HfO2 [Pca21], Ti on Hf's site next to interstitial O, charge -1, spin 1/2, about C1 symmetry, nucleus: O with 1 O at 2.02 Å and 3 Hf at 2.06 to 2.35 Å, part of the defect and with the most spin
functional: HSE06
remark: this charge is never the stable one; the electron may be partly the host's own
isotropic ¹⁷O hyperfine constant A<sub>iso</sub>: -62.8 MHz
¹⁷O anisotropic hfi parameter (A∥ − a)/2: -89.4 MHz
¹⁷O quadrupole coupling constant: -7.86 MHz
η<sub>EFG</sub>: 0.19
∫(ρ↑ − ρ↓) dV over the atom's Voronoi cell: 0.543 electrons
l = 0 projected spin population in the atom's PAW sphere: 0.011 electrons

α-cristobalite SiO2(101) with 2.4 OSiMe3 and 2.4 OH per nm², O atom (in a molecule with no bond to the surface; bonded to C; accepting an H bond from O) of intact adsorbed butanal, coverage 0.61 per nm²
functional: HSE06 ΔSCF on r2SCAN+rVV10 geometries
remark: its lab check passed, but had no case like this; one of several forms of this termination; at best metastable, as a reacted form is lower; less sure, as electrons probably drifted into a level that the hole pulls down
O 1s binding energy (referenced to the vacuum level of the adsorbate-free surface, calibrated to one measured line): 537.49 eV
O 1s binding energy shift relative to the substrate peak: 0.26 eV

antipolar orthorhombic (Pbca) Hf0.5Zr0.5O2 with N on 3.12% of the anion sites and F on 3.12% of the anion sites, fully relaxed Hf<sub>16</sub>Zr<sub>16</sub>O<sub>60</sub>N<sub>2</sub>F<sub>2</sub> supercell, one special quasi-random structure
functional: PBEsol
remark: not checked against measurements
smallest pseudocubic lattice constant: 5.016 angstrom
pseudocubic lattice parameter b<sub>pc</sub>, with a<sub>pc</sub> ≤ b<sub>pc</sub> ≤ c<sub>pc</sub>: 5.076 angstrom
longest edge of the pseudocubic cell: 5.233 angstrom

wurtzite AlN [P63mc], Ge on Al's site next to Zn on Al's site, charge -1, spin 1/2, about C1 symmetry, nucleus: Al with 4 N at 1.89 to 1.90 Å, 5.22 Å from the atom with the most spin
functional: r2SCAN on HSE06 geometries
remark: this charge is never the stable one; the isotropic part lacks core polarization
²⁷Al isotropic hyperfine coupling constant: 14.1 MHz
²⁷Al anisotropic hyperfine constant b (A∥ = a + 2b): 0.44 MHz

amorphous mixed oxide of indium, gallium and zinc in the atomic proportions 5:1:6, In atom (neighbours O at 2.10, 2.15, 2.16, 2.19 and 2.20 Å; nearest metal Zn at 2.99 Å; 2.3 Å from the defect) at an O vacancy with one H 3.5 Å away (charge 0; as H on metal; the missing O was bonded to 3 In; the metals nearest to the vacant site are In at 2.0 Å, In at 2.3 Å, In at 2.5 Å, In at 2.8 Å and Zn at 3.4 Å)
functional: LAK on r2SCAN geometries
remark: a learned potential made the glass; it may ionize in a larger cell; this form is never the stable one in HSE06
site-projected s spin magnetisation (PAW sphere): 0.002 electrons
p-electron spin moment of the atom within its PAW sphere: 0.002 electrons
d-orbital spin population in the atom's PAW sphere: 0.005 electrons

β-Si3N4(0001) with 6.0 NH2 and 6.0 NH per nm², C atom (in a molecule with no bond to the surface; bonded to 3 C and Ru; one of 2 alike) of intact adsorbed Ru(EtCp)2, coverage 0.67 per nm²
functional: HSE06 ΔSCF on r2SCAN+rVV10 geometries
remark: its lab check passed, but had no case like this
C 1s binding energy (referenced to the vacuum level of the adsorbate-free surface, calibrated to one measured line): 289.19 eV

a-In<sub>2</sub>O<sub>3</sub>, In atom (bonded to 6 O; to 5 O without the defect; 3.45 Å from the defect) at an O vacancy (charge +2; the missing O was bonded to 3 In; nearest metals In at 2.2 Å, In at 2.3 Å, In at 2.4 Å, In at 3.1 Å and In at 3.2 Å)
functional: LAK on r2SCAN geometries
remark: such values missed their lab check, which had only other elements; a learned potential made the glass
¹¹⁵In quadrupolar coupling constant C_Q: 253 MHz

amorphous oxide of In and Ga in the atomic ratio 2:1, O atom (bonded to 2 In and 1 Ga; 3.19 Å from the defect) at an O vacancy (charge 0; the missing O was bonded to 1 In and 2 Ga; nearest metals In at 1.8 Å, Ga at 1.8 Å, Ga at 2.7 Å, Ga at 3.0 Å and In at 3.6 Å)
functional: HSE06 on r2SCAN geometries
remark: such values missed their lab check; a learned potential made the glass; the structure isn't a minimum in HSE06; it may ionize in a larger cell; the sign means little, as η is near 1
¹⁷O QCC (C_Q): 5.07 MHz